Calculated properties

With r²SCAN, we obtain for Cs5F10Nb3O10Ta2 (Cm, No. 8) a bulk modulus B_0 of 49 GPa. Calculations on rhodium oxide (Rh2O3) (Ia-3, No. 206) with r²SCAN yield a theoretical minimum direct band gap of 0.66 eV. As measured, Rh2O3 (III, Pbca) has a band gap of 1.2 eV. With vdW-DF-cx, we obtain for Mg4Ge (P4/nmm) a magnetization M of 0.00 Bohr magnetons per atom. With strained cells' stresses (r2SCAN), we obtain for 3C-GaP (temperature: 300, bands: hse06, carriers: holes, doping: 19) a P-wave modulus M as provided to AMSET of 165 GPa. With r²SCAN, we obtain for Cs2Hg3SiTe6 (C2/c) a shear modulus of elasticity of 7 GPa and a modulus of elasticity of 19 GPa. Calculations on the (113) surface plane of cobalt scandium rhodium telluride (CoSc2RhTe2) (P-4m2, No. 115) (no spin) with r²SCAN yield a surface energy per unit area of 1.25 J m⁻². With r²SCAN, we obtain for the Li-Sc-Zn-Al compound LiSc2Zn4Al (P4/mmm, No. 123) an electrical resistivity of a square nanowire 8 nm wide at 300 K (r2SCAN) of 22.4 μΩ cm. With r²SCAN, we obtain for the (01-11) surface plane of Pd-In-Ga compound Pd2In2Ga (P-3m1, No. 164) an E_vac − E_F of 4.31 eV. Calculations on BePO2N (Cm) (temperature: 300) with r²SCAN yield a c-axis κ_lat at 300 K from first-principles Boltzmann transport (r²SCAN) of 48.19 W/m·K. With r2SCAN+U, we obtain for Cs2CuAuO2 (P42/mnm) a bulk modulus B_0 of 27 GPa. Calculations on the (001) surface of CuB3SeS3 (C2/m) with r²SCAN (remark: may be polar) yield a surface energy per unit area of 0.48 J m⁻². Calculations on copper magnesium aluminum selenide (CuMg2AlSe4) (I-42m, No. 121) with HISS yield a theoretical bandgap energy E_g from HISS of 3.25 eV and a theoretical E_g^dir − E_g (HISS) of 0.00 eV. Calculations on SrPbLa2Ni2Ru2O12 (P1) with HSE yield a theoretical E_gap of 2.18 eV. With r²SCAN, we obtain for Be2O7Si2Sr (Pmn21, No. 31) a bulk modulus B_0 of 81 GPa. Calculations on YInTe3 (Fddd) with r²SCAN yield an enthalpy of formation of -0.98 eV/atom. Calculations on BaCr2Si2O7 (Pnma) (temperature: 600) with Boltzmann equation in r2SCAN+U (remark: without scattering by spins) yield an average lattice thermal conductivity at 600 K (r2SCAN+U) of 1.62 W/m·K, a κ_lat along the lowest-conductivity axis (T = 600 K, BTE, r²SCAN+U) of 1.12 W/m·K and a κ_L,max/κ_L,min at 600 K from the r²SCAN+U phonon BTE of 1.82.